Calculated properties

Within r²SCAN with HSE06 band edges, interstitial Na (Na_{i}) in CuAu-ordered GaAlAs2 (alloy with ordered site occupancies) (remark: a lower state may be missing; the carriers may be the host's own; a further charge may be stable) is found to have an only stable charge state q of 1 e.
Hf replacing Nb (Hf_{Nb}) in B-Nb2O5 (space group C2/c, no. 15) was studied in r²SCAN with HSE06 band edges (remark: a further charge may be stable; this method missed its lab check), where its only stable charge state q equals -1 e.
Zr replacing Si (Zr_{Si}) in 4H-SiC (2a site, CN = 4 (C), d_avg = 1.88 Å) was studied in HSE06, where its only stable charge state q equals 0.00 e.
Within HSE06, Si at a substitutional site (Si_{C}) in cubic diamond (C) is found to have an only stable charge state q of 0.00 e.
Mg on Cd's site in wurtzite CdSe (space group P63mc) was studied in r²SCAN+rVV10 with HSE06 band edges, where its only stable charge state q equals 0.00 e.
Al replacing B (Al_{B}) in cubic BAs was studied in HSE06, where its only stable charge state q equals 0.00 e.
La on In's site in zinc-blende InSb (space group F-43m) was studied in r²SCAN+rVV10 with HSE06 band edges (remark: this method missed its lab check), where its only stable charge state q equals 0.00 e.
Within r²SCAN with HSE06 band edges, Sb replacing Zr (Sb_{Zr}) in Pb2ZrTiO6 (space group R3m, no. 160) (remark: a further charge may be stable; this method missed its lab check) is found to have an only stable charge state q of 1 e.